## CdTeMoO6 in P-421m, -1.2% biaxial strain in the (001) plane
PBE+D3(BJ) results
strain energy: 2.515 meV per atom
average in-plane stress (σ_xx + σ_yy)/2 (tensile > 0): -2.156 GPa

## TaMoO4, freestanding sheet, biaxially strained in plane by -1.5%
MACE-MPA-0 (machine-learned potential) results
strain energy: 8.142 meV per atom
avg. in-plane σ_2D (tension > 0): -3.305 N/m

## WSSe in P-6m2, +1.5% biaxial strain in the (0001) plane
PET-OMat-S+D3(BJ) (machine-learned potential) results
strain energy: 6.505 meV per atom
average in-plane stress (σ_xx + σ_yy)/2 (tensile > 0): 3.613 GPa

## HfS3 in P21/m, (001) in-plane biaxial strain of +3%
LDA results
strain energy: 15.89 meV per atom
average in-plane stress (σ_xx + σ_yy)/2 (tensile > 0): 4.431 GPa

## CdGe2SiTe5 in P3m1, (0001) in-plane biaxial strain of -2.4%
LDA results
remark: doubtful
strain energy: 2.785 meV per atom

## Mg3Zn5O8 in Pm, uniaxial strain ε = +2% along [001]
rigid-ion Morse (force field) results
strain energy: 1.548 meV per atom
axial stress under uniaxial loading (tensile positive): 2.142 GPa

## La7Ni3 in P63mc, +3% shear strain between [11-20] and [0001]
PET-OMAD-S (machine-learned potential) results
strain energy: 0.199 meV per atom
shear component of the stress tensor: 0.137 GPa

## Ga3Al3As5Sb in Cm, +2% biaxial strain in the (001) plane, other dimensions held
GFN1-xTB (tight binding) results
strain energy: 8.018 meV per atom
average in-plane stress (σ_xx + σ_yy)/2 (tensile > 0): 2.583 GPa

## FeSb2 in Pnnm, (010) in-plane biaxial strain of -0.75%
PBEsol results
strain energy: 1.883 meV per atom
average in-plane stress (σ_xx + σ_yy)/2 (tensile > 0): -2.163 GPa

## B2 FeAl, +2% strain along [001], no Poisson relaxation
EAM (force field) results
strain energy: 1.445 meV per atom
axial stress under uniaxial loading (tensile positive): 1.541 GPa

## SiGe in Pmm2, +3% (001) biaxial strain, out-of-plane dimension fixed
PBE results
strain energy: 20.44 meV per atom
average in-plane stress (σ_xx + σ_yy)/2 (tensile > 0): 4.626 GPa

## Ge2Si in Pmn21, -4.5% uniaxial strain along [001], other dimensions held
Tersoff (force field) results
strain energy: 20.12 meV per atom
axial stress under uniaxial loading (tensile positive): -6.713 GPa

## rutile SnO2 in P42/mnm, uniaxial strain ε = +1.5% along [100]
PBE results
strain energy: 0.742 meV per atom
axial stress under uniaxial loading (tensile positive): 1.371 GPa

## HgGeSe2 in Pmn21, (001) in-plane biaxial strain of -1.2%
PBE results
remark: doubtful: it relaxed to a cell whose proportions differ from the given one's by over 8%
strain energy: 1.247 meV per atom
average in-plane stress (σ_xx + σ_yy)/2 (tensile > 0): -0.515 GPa

## B2 CoAl, +2% strain along [111], no Poisson relaxation
EAM (force field) results
strain energy: 4.265 meV per atom
axial stress under uniaxial loading (tensile positive): 6.075 GPa

## RuPtNi2Ge4 in Pm, (010) in-plane biaxial strain of +1.5%
LAK results
remark: doubtful
strain energy: 5.115 meV per atom